DFT results

Compound & Case & Functional & Remark & Result \\
\hline
gaseous Ti(SH)⁻ & triplet, anion of: (sulfanyl)titanium & r2SCAN-D4//ωB97X-D3(BJ) & the singlet is spin-contaminated, so the true gap is probably about twice this & E(singlet) − E(triplet) 0.48 eV \\
atomic O adlayer on Co/Si-terminated CoSi$_{2}$(110) & 1.21 nm² cell & harmonic free energies on rev-vdW-DF2 & not checked against measurements; rough, and ignores reactions; a lower bound, as no denser layer was counted & equilibrium coverage at 200 °C and 10 Pa O$_{2}$ 19.8 per nm²; equilibrium coverage at 300 °C and 10 Pa O$_{2}$ 19.8 per nm²; equilibrium coverage at 400 °C and 10 Pa O$_{2}$ 19.8 per nm² \\